With r2SCAN with HSE06 band edges, we obtain for the point defect As_{O} in monoclinic O2Zr (P21/c) (4e site, 3×Zr + 1×O coordination, d_avg = 2.21 Å, optimal growth limit for incorporation, with μ_As − μ_As(elemental) = -0.21 eV and μ_O − μ_O(elemental) = -4.39 eV) (remark: an unsure finite-size correction; not checked against measurements) a defect formation energy at the valence band maximum (q = +7) of -10.57 eV and a defect formation energy at the valence band maximum (q = +6) of -8.93 eV.
Calculations on the point defect Mo_{Si} in zinc-blende CSi (3C polytype, charge 0, spin 1, about Td symmetry, nucleus: Si with 4 C at 1.89 Å, 4.36 Å from the atom with the most spin, mean of 6 alike) with DD-PBE0 on HSE06 geometries (remark: the isotropic part lacks core polarization) yield a Si-29 contact hyperfine constant of -0.92 MHz and an axial spin-dipolar term b of the ²⁹Si A-tensor (A∥ = a_iso + 2b) of -0.18 MHz.